[r2SCAN+D3(BJ)] Bi3InSb2Te9 (space group Cm), sheet, 2 layers (remark: doubtful): electron affinity (EA) = 4.67 eV
[DFT (r2SCAN)] Ag3PTe4 (space group Pmn21), (110) surface, t_film = 11.3 Å: electron affinity (EA) = 4.28 eV